Computed values

formula	system	method	remark	mean Born effective charge of K along a [e]	mean Born effective charge of K along b [e]	mean Born effective charge of K along c [e]	mean Born effective charge of Ta along a [e]	mean Born effective charge of Ta along b [e]	mean Born effective charge of Ta along c [e]
perovskite modification of KTaO3	(110) film at 0% biaxial strain, space group Pm-3m, pseudocubic axes a ≤ b	PBEsol on r2SCAN+rVV10 geometries	not checked against measurements	1.15	1.15	1.15	8.75	8.75	8.75